compound; case; method; remark; result
amorphous In-Ga-Zn oxide (In:Ga:Zn = 1:3:2); "O atom (bonded to 2 In and 2 Ga; 2.42 Å from the defect) at an O vacancy (charge +2; the missing O was bonded to 1 In, 2 Ga and 1 Zn; nearest metals In at 2.1 Å, Zn at 2.3 Å, Ga at 2.4 Å, Ga at 2.4 Å and In at 2.8 Å)"; DFT (r2SCAN); "not checked against measurements; a learned potential made the glass; without the cell's charged background, about 0.2 eV higher per unit of positive charge; with the core hole its sign may differ"; "initial-state O 1s core-level shift (CLS) from the mean O binding energy in the defect-free film 0.79 eV; initial-state O 1s core-level shift (CLS) from the same atom's binding energy in the pristine structure 0.58 eV"
amorphous InZnO_x (In/Zn = 1/1); "O atom (bonded to 1 In and 3 Zn; 3.87 Å from the defect) at an O vacancy with one H 2.0 Å away (charge -1; as H on metal; the missing O was bonded to 3 In and 1 Zn; the metals nearest to the vacant site are Zn at 1.5 Å, In at 2.0 Å, In at 2.3 Å, In at 2.8 Å and In at 3.0 Å)"; DFT (r2SCAN); "not checked against measurements; a learned potential made the glass; it may ionize in a larger cell; metals trap two of the electrons, and in HSE06 such forms are almost never as stable as charge +1; without the cell's charged background, about 0.2 eV higher per unit of positive charge; with the core hole its sign may differ"; "initial-state O 1s core-level shift (CLS) from the mean O binding energy in the defect-free film 0.05 eV; initial-state O 1s core-level shift (CLS) from the same atom's binding energy in the pristine structure -0.06 eV"
amorphous indium gallium zinc oxide with an atomic ratio of In:Ga:Zn = 1:2:1; "O atom (bonded to 1 In, 1 Ga and 1 Zn; 3.72 Å from the defect) at interstitial H (charge -1; as H on metal; nearest metals Ga at 1.7 Å, In at 2.1 Å, Zn at 3.5 Å, Ga at 3.6 Å and Ga at 3.8 Å)"; DFT (r2SCAN); "not checked against measurements; a learned potential made the glass; usually not the lowest form at this charge; includes a lasting rearrangement of the glass; without the cell's charged background, about 0.2 eV higher per unit of positive charge; with the core hole its sign may differ"; "initial-state O 1s core-level shift (CLS) from the mean O binding energy in the defect-free film -0.07 eV; initial-state O 1s core-level shift (CLS) from the same atom's binding energy in the pristine structure -0.18 eV"
amorphous InGaO_x (In/Ga = 3/1); "O atom (bonded to 1 In and 2 Ga; 2.79 Å from the defect) at interstitial H (charge -1; as H on metal; nearest metals Ga at 1.6 Å, In at 2.4 Å, In at 3.1 Å, In at 3.3 Å and Ga at 3.6 Å)"; DFT (r2SCAN); "not checked against measurements; a learned potential made the glass; usually not the lowest form at this charge; includes a lasting rearrangement of the glass; without the cell's charged background, about 0.2 eV higher per unit of positive charge; with the core hole its sign may differ"; "initial-state O 1s core-level shift (CLS) from the mean O binding energy in the defect-free film 0.38 eV; initial-state O 1s core-level shift (CLS) from the same atom's binding energy in the pristine structure -0.13 eV"
amorphous InGaO_x (In/Ga = 1/2); "O atom (bonded to 2 In and 2 Ga; 2.40 Å from the defect) at an O vacancy with one H 2.7 Å away (charge -1; as H on metal; the missing O was bonded to 1 In and 2 Ga; the metals nearest to the vacant site are Ga at 0.8 Å, In at 2.3 Å, Ga at 2.8 Å, Ga at 3.2 Å and Ga at 3.5 Å)"; DFT (r2SCAN); "not checked against measurements; a learned potential made the glass; metals trap two of the electrons, and in HSE06 such forms are almost never as stable as charge +1; without the cell's charged background, about 0.2 eV higher per unit of positive charge; with the core hole its sign may differ"; "initial-state O 1s core-level shift (CLS) from the mean O binding energy in the defect-free film 0.24 eV; initial-state O 1s core-level shift (CLS) from the same atom's binding energy in the pristine structure -0.46 eV"
amorphous-phase InGaZnO4; "O atom (bonded to 2 In, 1 Ga and 1 Zn; 2.81 Å from the defect) at an O vacancy holding one H (charge -1; as H on metal; the missing O was bonded to 1 In and 2 Ga; nearest metals Ga at 1.7 Å, Ga at 1.8 Å, In at 2.4 Å, Zn at 2.8 Å and Zn at 3.2 Å)"; DFT (r2SCAN); "not checked against measurements; a learned potential made the glass; metals trap two of the electrons, and in HSE06 such forms are almost never as stable as charge +1; without the cell's charged background, about 0.2 eV higher per unit of positive charge; with the core hole its sign may differ"; "initial-state O 1s core-level shift (CLS) from the mean O binding energy in the defect-free film -0.27 eV; initial-state O 1s core-level shift (CLS) from the same atom's binding energy in the pristine structure -0.28 eV"
amorphous In-Zn oxide (In:Zn = 1:5); "O atom (bonded to 2 In and 2 Zn; 3.73 Å from the defect) at interstitial H (charge -1; as a hydroxyl; nearest metals Zn at 2.5 Å, Zn at 2.5 Å, Zn at 2.6 Å, Zn at 2.7 Å and In at 2.9 Å)"; DFT (r2SCAN); "not checked against measurements; a learned potential made the glass; it may ionize in a larger cell; metals trap two of the electrons, and in HSE06 such forms are almost never as stable as charge +1; includes a lasting rearrangement of the glass; without the cell's charged background, about 0.2 eV higher per unit of positive charge; with the core hole its sign may differ"; "initial-state O 1s core-level shift (CLS) from the mean O binding energy in the defect-free film -0.11 eV; initial-state O 1s core-level shift (CLS) from the same atom's binding energy in the pristine structure 0.08 eV"
amorphous indium gallium zinc oxide with an atomic ratio of In:Ga:Zn = 10:1:1; "O atom (bonded to 3 In; 3.77 Å from the defect) at interstitial H (charge -1; as a hydroxyl; nearest metals In at 2.4 Å, In at 2.7 Å, In at 2.8 Å, Ga at 2.9 Å and In at 3.4 Å)"; DFT (r2SCAN); "not checked against measurements; a learned potential made the glass; the structure isn't a minimum in HSE06; it may ionize in a larger cell; metals trap two of the electrons, and in HSE06 such forms are almost never as stable as charge +1; includes a lasting rearrangement of the glass; without the cell's charged background, about 0.2 eV higher per unit of positive charge; with the core hole its sign may differ"; "initial-state O 1s core-level shift (CLS) from the mean O binding energy in the defect-free film -0.42 eV; initial-state O 1s core-level shift (CLS) from the same atom's binding energy in the pristine structure -0.10 eV"
amorphous indium gallium zinc oxide with an atomic ratio of In:Ga:Zn = 2:1:3; "O atom (bonded to 1 In, 1 Ga and 2 Zn; 3.54 Å from the defect) at interstitial H (charge -1; as H on metal; nearest metals Zn at 1.6 Å, Zn at 1.7 Å, Ga at 2.5 Å, Zn at 2.5 Å and Ga at 3.0 Å)"; DFT (r2SCAN); "not checked against measurements; a learned potential made the glass; usually not the lowest form at this charge; without the cell's charged background, about 0.2 eV higher per unit of positive charge; with the core hole its sign may differ"; "initial-state O 1s core-level shift (CLS) from the mean O binding energy in the defect-free film 0.40 eV; initial-state O 1s core-level shift (CLS) from the same atom's binding energy in the pristine structure -0.05 eV"
amorphous indium gallium zinc oxide with an atomic ratio of In:Ga:Zn = 1:4:1; "O atom (bonded to 1 In and 2 Ga; 3.38 Å from the defect) at interstitial H (charge -1; as a hydroxyl; nearest metals Ga at 2.4 Å, Ga at 2.4 Å, Ga at 2.5 Å, In at 2.6 Å and Ga at 2.8 Å)"; DFT (r2SCAN); "not checked against measurements; a learned potential made the glass; metals trap two of the electrons, and in HSE06 such forms are almost never as stable as charge +1; includes a lasting rearrangement of the glass; without the cell's charged background, about 0.2 eV higher per unit of positive charge; with the core hole its sign may differ"; "initial-state O 1s core-level shift (CLS) from the mean O binding energy in the defect-free film -0.02 eV; initial-state O 1s core-level shift (CLS) from the same atom's binding energy in the pristine structure -0.41 eV"
amorphous indium gallium zinc oxide with an atomic ratio of In:Ga:Zn = 3:2:1; "O atom (bonded to 2 In and 1 Ga; 2.78 Å from the defect) at interstitial H (charge -1; as a hydroxyl; nearest metals Ga at 2.4 Å, In at 2.8 Å, In at 3.0 Å, In at 3.2 Å and Ga at 3.2 Å)"; DFT (r2SCAN); "not checked against measurements; a learned potential made the glass; it may ionize in a larger cell; metals trap two of the electrons, and in HSE06 such forms are almost never as stable as charge +1; includes a lasting rearrangement of the glass; without the cell's charged background, about 0.2 eV higher per unit of positive charge; with the core hole its sign may differ"; "initial-state O 1s core-level shift (CLS) from the mean O binding energy in the defect-free film 0.17 eV; initial-state O 1s core-level shift (CLS) from the same atom's binding energy in the pristine structure 0.16 eV"
amorphous InZnO_x (In/Zn = 5/1); "O atom (bonded to 4 In; 3.18 Å from the defect) at an O vacancy holding one H (charge +1; as H on metal; the missing O was bonded to 3 In; nearest metals In at 1.9 Å, In at 2.0 Å, In at 2.1 Å, In at 3.6 Å and In at 3.7 Å)"; DFT (r2SCAN); "not checked against measurements; a learned potential made the glass; without the cell's charged background, about 0.2 eV higher per unit of positive charge; with the core hole its sign may differ"; "initial-state O 1s core-level shift (CLS) from the mean O binding energy in the defect-free film 0.42 eV; initial-state O 1s core-level shift (CLS) from the same atom's binding energy in the pristine structure -0.05 eV"
amorphous indium gallium zinc oxide with an atomic ratio of In:Ga:Zn = 3:1:1; "O atom (bonded to 3 In and 1 Zn; 2.46 Å from the defect) at an O vacancy holding two H (charge 0; as two H on metals; the missing O was bonded to 1 In and 2 Ga; nearest metals Ga at 2.0 Å, Ga at 2.2 Å, In at 2.7 Å, In at 3.4 Å and In at 3.6 Å)"; DFT (r2SCAN); "not checked against measurements; a learned potential made the glass; with the core hole its sign may differ"; "initial-state O 1s core-level shift (CLS) from the mean O binding energy in the defect-free film -0.29 eV; initial-state O 1s core-level shift (CLS) from the same atom's binding energy in the pristine structure -0.16 eV"
amorphous In-Ga-Zn oxide (In:Ga:Zn = 3:1:2); "O atom (bonded to 1 In, 1 Ga and 1 Zn; to 1 In, 1 Ga and 2 Zn without the defect; 3.16 Å from the defect) at interstitial H (charge -1; as H on metal; nearest metals Ga at 1.7 Å, In at 1.9 Å, In at 2.3 Å, Zn at 3.2 Å and Ga at 3.5 Å)"; DFT (r2SCAN); "not checked against measurements; a learned potential made the glass; usually not the lowest form at this charge; without the cell's charged background, about 0.2 eV higher per unit of positive charge; with the core hole its sign may differ"; "initial-state O 1s core-level shift (CLS) from the mean O binding energy in the defect-free film 0.14 eV; initial-state O 1s core-level shift (CLS) from the same atom's binding energy in the pristine structure 0.00 eV"
amorphous GaZnO_x (Ga/Zn = 5/1); "O atom (bonded to 3 Ga; 3.66 Å from the defect) at an O vacancy (charge +2; the missing O was bonded to 3 Ga; nearest metals Ga at 2.2 Å, Ga at 2.3 Å, Ga at 2.4 Å, Ga at 2.9 Å and Ga at 3.3 Å)"; DFT (r2SCAN); "not checked against measurements; a learned potential made the glass; without the cell's charged background, about 0.2 eV higher per unit of positive charge; with the core hole its sign may differ"; "initial-state O 1s core-level shift (CLS) from the mean O binding energy in the defect-free film 0.30 eV; initial-state O 1s core-level shift (CLS) from the same atom's binding energy in the pristine structure 0.33 eV"
amorphous GaZnO_x (Ga/Zn = 2/1); "O atom (neighbours Ga at 1.86 Å (which has 5 O), Ga at 1.87 Å (5 O), Zn at 1.93 Å (4 O); 3.87 Å from the defect) at an O vacancy holding one H (charge +1; as H on metal; the missing O was bonded to 3 Ga; nearest metals Ga at 1.6 Å, Ga at 2.2 Å, Ga at 2.7 Å, Zn at 3.2 Å and Ga at 3.5 Å)"; DFT (r2SCAN); "not checked against measurements; a learned potential made the glass; without the cell's charged background, about 0.2 eV higher per unit of positive charge; with the core hole its sign may differ"; "initial-state O 1s core-level shift (CLS) from the mean O binding energy in the defect-free film -0.17 eV; initial-state O 1s core-level shift (CLS) from the same atom's binding energy in the pristine structure -0.44 eV"
amorphous indium gallium zinc oxide with an atomic ratio of In:Ga:Zn = 5:1:6; "O atom (bonded to 2 In and 2 Zn; 3.96 Å from the defect) at interstitial H (charge -1; as H on metal; nearest metals In at 1.9 Å, In at 2.1 Å, Zn at 2.7 Å, Zn at 2.9 Å and In at 3.1 Å)"; DFT (r2SCAN); "not checked against measurements; a learned potential made the glass; usually not the lowest form at this charge; without the cell's charged background, about 0.2 eV higher per unit of positive charge; with the core hole its sign may differ"; "initial-state O 1s core-level shift (CLS) from the mean O binding energy in the defect-free film -0.27 eV; initial-state O 1s core-level shift (CLS) from the same atom's binding energy in the pristine structure 0.09 eV"
amorphous InGaO_x (In/Ga = 2/1); "O atom (bonded to 2 In and 1 Ga; 3.96 Å from the defect) at an O vacancy (charge 0; the missing O was bonded to 2 In and 1 Ga; nearest metals In at 1.7 Å, In at 1.9 Å, Ga at 2.0 Å, In at 3.6 Å and In at 3.8 Å)"; DFT (r2SCAN); "not checked against measurements; a learned potential made the glass; with the core hole its sign may differ"; "initial-state O 1s core-level shift (CLS) from the mean O binding energy in the defect-free film -0.24 eV; initial-state O 1s core-level shift (CLS) from the same atom's binding energy in the pristine structure 0.23 eV"
amorphous indium gallium zinc oxide with an atomic ratio of In:Ga:Zn = 1:3:6; "O atom (bonded to 1 In, 1 Ga and 2 Zn; 3.10 Å from the defect) at an O vacancy holding one H (charge +1; as H on metal; the missing O was bonded to 1 Ga and 3 Zn; nearest metals Ga at 1.7 Å, Zn at 2.0 Å, Zn at 2.1 Å, Zn at 2.6 Å and Zn at 3.4 Å)"; DFT (r2SCAN); "not checked against measurements; a learned potential made the glass; without the cell's charged background, about 0.2 eV higher per unit of positive charge; with the core hole its sign may differ"; "initial-state O 1s core-level shift (CLS) from the mean O binding energy in the defect-free film -0.12 eV; initial-state O 1s core-level shift (CLS) from the same atom's binding energy in the pristine structure -0.10 eV"
amorphous In-Ga-Zn oxide (In:Ga:Zn = 1:1:4); "O atom (bonded to 2 Ga and 1 Zn; 3.43 Å from the defect) at an O vacancy with one H 4.2 Å away (charge -1; as H on metal; the missing O was bonded to 4 Zn; the metals nearest to the vacant site are Zn at 1.5 Å, Zn at 1.7 Å, In at 2.1 Å, Zn at 2.7 Å and Zn at 3.3 Å)"; DFT (r2SCAN); "not checked against measurements; a learned potential made the glass; it may ionize in a larger cell; metals trap two of the electrons, and in HSE06 such forms are almost never as stable as charge +1; without the cell's charged background, about 0.2 eV higher per unit of positive charge; with the core hole its sign may differ"; "initial-state O 1s core-level shift (CLS) from the mean O binding energy in the defect-free film 0.06 eV; initial-state O 1s core-level shift (CLS) from the same atom's binding energy in the pristine structure -0.04 eV"
amorphous Ga-Zn oxide (Ga:Zn = 1:5); "O atom (neighbours Ga at 1.95 Å (which has 3 O), Zn at 1.96 Å (4 O), Ga at 1.96 Å (5 O), Zn at 2.07 Å (4 O); 3.03 Å from the defect) at an O vacancy with one H 2.8 Å away (charge -1; as H on metal; the missing O was bonded to 1 Ga and 2 Zn; the metals nearest to the vacant site are Zn at 1.5 Å, Ga at 1.6 Å, Zn at 1.9 Å, Zn at 3.2 Å and Zn at 3.5 Å)"; DFT (r2SCAN); "not checked against measurements; a learned potential made the glass; metals trap two of the electrons, and in HSE06 such forms are almost never as stable as charge +1; without the cell's charged background, about 0.2 eV higher per unit of positive charge; with the core hole its sign may differ"; "initial-state O 1s core-level shift (CLS) from the mean O binding energy in the defect-free film 0.43 eV; initial-state O 1s core-level shift (CLS) from the same atom's binding energy in the pristine structure -0.48 eV"
amorphous Ga2O3; "O atom (bonded to 3 Ga; 3.77 Å from the defect) at an O vacancy holding two H (charge +2; as one H on metal and a hydroxyl; the missing O was bonded to 3 Ga; nearest metals Ga at 1.8 Å, Ga at 1.8 Å, Ga at 2.3 Å, Ga at 2.9 Å and Ga at 3.3 Å)"; DFT (r2SCAN); "not checked against measurements; a learned potential made the glass; without the cell's charged background, about 0.2 eV higher per unit of positive charge; with the core hole its sign may differ"; "initial-state O 1s core-level shift (CLS) from the mean O binding energy in the defect-free film 0.41 eV; initial-state O 1s core-level shift (CLS) from the same atom's binding energy in the pristine structure 0.53 eV"
amorphous InZnO_x (In/Zn = 1/3); "O atom (bonded to 3 In; 2.75 Å from the defect) at interstitial H (charge +1; as a hydroxyl; nearest metals Zn at 2.3 Å, In at 2.5 Å, In at 2.5 Å, In at 2.7 Å and In at 2.8 Å)"; DFT (r2SCAN); "not checked against measurements; a learned potential made the glass; without the cell's charged background, about 0.2 eV higher per unit of positive charge; with the core hole its sign may differ"; "initial-state O 1s core-level shift (CLS) from the mean O binding energy in the defect-free film -0.20 eV; initial-state O 1s core-level shift (CLS) from the same atom's binding energy in the pristine structure 0.12 eV"
amorphous GaZnO_x (Ga/Zn = 1/1); "O atom (bonded to 2 Ga and 2 Zn; 2.67 Å from the defect) at interstitial H (charge -1; as H on metal; nearest metals Ga at 1.6 Å, Zn at 2.1 Å, Ga at 2.9 Å, Zn at 3.0 Å and Zn at 3.3 Å)"; DFT (r2SCAN); "not checked against measurements; a learned potential made the glass; usually not the lowest form at this charge; without the cell's charged background, about 0.2 eV higher per unit of positive charge; with the core hole its sign may differ"; "initial-state O 1s core-level shift (CLS) from the mean O binding energy in the defect-free film 0.03 eV; initial-state O 1s core-level shift (CLS) from the same atom's binding energy in the pristine structure -0.05 eV"
amorphous In-Ga oxide (In:Ga = 1:1); "O atom (bonded to 2 In and 2 Ga; 3.72 Å from the defect) at an O vacancy with one H 3.4 Å away (charge -1; as H on metal; the missing O was bonded to 3 In and 1 Ga; the metals nearest to the vacant site are In at 1.5 Å, In at 2.0 Å, Ga at 2.2 Å, In at 3.3 Å and Ga at 3.6 Å)"; DFT (r2SCAN); "not checked against measurements; a learned potential made the glass; metals trap two of the electrons, and in HSE06 such forms are almost never as stable as charge +1; without the cell's charged background, about 0.2 eV higher per unit of positive charge; with the core hole its sign may differ"; "initial-state O 1s core-level shift (CLS) from the mean O binding energy in the defect-free film 0.63 eV; initial-state O 1s core-level shift (CLS) from the same atom's binding energy in the pristine structure 0.04 eV"
amorphous InZnO_x (In/Zn = 1/2); "O atom (bonded to 4 In; 2.54 Å from the defect) at an O vacancy (charge +2; the missing O was bonded to 3 In and 1 Zn; nearest metals In at 2.2 Å, Zn at 2.2 Å, In at 2.5 Å, In at 2.5 Å and Zn at 3.2 Å)"; DFT (r2SCAN); "not checked against measurements; a learned potential made the glass; includes a lasting rearrangement of the glass; without the cell's charged background, about 0.2 eV higher per unit of positive charge; with the core hole its sign may differ"; "initial-state O 1s core-level shift (CLS) from the mean O binding energy in the defect-free film 0.36 eV; initial-state O 1s core-level shift (CLS) from the same atom's binding energy in the pristine structure 0.41 eV"
amorphous indium gallium zinc oxide with an atomic ratio of In:Ga:Zn = 2:3:1; "O atom (bonded to 1 In and 2 Ga; 2.42 Å from the defect) at interstitial H (charge +1; as a hydroxyl; nearest metals Ga at 2.4 Å, Ga at 2.5 Å, Ga at 2.6 Å, In at 2.8 Å and Zn at 2.8 Å)"; DFT (r2SCAN); "not checked against measurements; a learned potential made the glass; without the cell's charged background, about 0.2 eV higher per unit of positive charge; with the core hole its sign may differ"; "initial-state O 1s core-level shift (CLS) from the mean O binding energy in the defect-free film 0.02 eV; initial-state O 1s core-level shift (CLS) from the same atom's binding energy in the pristine structure 0.03 eV"
amorphous InGaO_x (In/Ga = 1/5); "O atom (bonded to 1 In and 2 Ga; 3.54 Å from the defect) at an O vacancy holding one H (charge -1; as H on metal; the missing O was bonded to 1 In and 2 Ga; nearest metals Ga at 1.4 Å, Ga at 1.6 Å, In at 2.4 Å, Ga at 2.9 Å and Ga at 3.4 Å)"; DFT (r2SCAN); "not checked against measurements; a learned potential made the glass; metals trap two of the electrons, and in HSE06 such forms are almost never as stable as charge +1; without the cell's charged background, about 0.2 eV higher per unit of positive charge; with the core hole its sign may differ"; "initial-state O 1s core-level shift (CLS) from the mean O binding energy in the defect-free film 0.04 eV; initial-state O 1s core-level shift (CLS) from the same atom's binding energy in the pristine structure 0.32 eV"
amorphous InZnO_x (In/Zn = 2/1); "O atom (neighbours In at 2.05 Å (which has 5 O), Zn at 2.05 Å (4 O), In at 2.08 Å (5 O); 2.72 Å from the defect) at an O vacancy with one H 3.7 Å away (charge -1; as H on metal; the missing O was bonded to 1 In and 2 Zn; the metals nearest to the vacant site are Zn at 1.7 Å, In at 1.8 Å, Zn at 1.8 Å, Zn at 3.0 Å and In at 3.4 Å)"; DFT (r2SCAN); "not checked against measurements; a learned potential made the glass; it may ionize in a larger cell; metals trap two of the electrons, and in HSE06 such forms are almost never as stable as charge +1; without the cell's charged background, about 0.2 eV higher per unit of positive charge; with the core hole its sign may differ"; "initial-state O 1s core-level shift (CLS) from the mean O binding energy in the defect-free film -0.11 eV; initial-state O 1s core-level shift (CLS) from the same atom's binding energy in the pristine structure 0.40 eV"
amorphous-phase In2O3; O atom (neighbours In at 2.08 Å (which has 4 O), In at 2.11 Å (5 O), In at 2.17 Å (6 O)), defect-free, melt-quenched sample 7; DFT (r2SCAN); "not checked against measurements; a learned potential made the glass"; initial-state O 1s core-level shift (CLS) from the mean O binding energy in the defect-free film -0.25 eV
amorphous In-Ga-Zn oxide (In:Ga:Zn = 2:1:2); "O atom (of a hydroxyl; neighbours Zn at 1.92 Å (which has 4 O), In at 2.46 Å (4 O), In at 2.59 Å (6 O); H at 0.992 Å; 0.99 Å from the defect) at interstitial H (charge -1; as a hydroxyl; nearest metals Zn at 2.5 Å, In at 2.8 Å, In at 3.0 Å, In at 3.1 Å and Zn at 3.2 Å)"; DFT (r2SCAN); "not checked against measurements; a learned potential made the glass; metals trap two of the electrons, and in HSE06 such forms are almost never as stable as charge +1; without the cell's charged background, about 0.2 eV higher per unit of positive charge; with the core hole its sign may differ"; "initial-state O 1s core-level shift (CLS) from the mean O binding energy in the defect-free film 0.01 eV; initial-state O 1s core-level shift (CLS) from the same atom's binding energy in the pristine structure -0.51 eV"
amorphous In-Ga-Zn oxide (In:Ga:Zn = 4:1:1); "O atom (bonded to 2 In and 1 Ga; 2.68 Å from the defect) at an O vacancy with one H 4.2 Å away (charge -1; as H on metal; the missing O was bonded to 1 In and 2 Ga; the metals nearest to the vacant site are Zn at 1.7 Å, In at 1.8 Å, In at 2.3 Å, In at 2.4 Å and Ga at 3.5 Å)"; DFT (r2SCAN); "not checked against measurements; a learned potential made the glass; metals trap two of the electrons, and in HSE06 such forms are almost never as stable as charge +1; without the cell's charged background, about 0.2 eV higher per unit of positive charge; with the core hole its sign may differ"; "initial-state O 1s core-level shift (CLS) from the mean O binding energy in the defect-free film -0.55 eV; initial-state O 1s core-level shift (CLS) from the same atom's binding energy in the pristine structure -0.21 eV"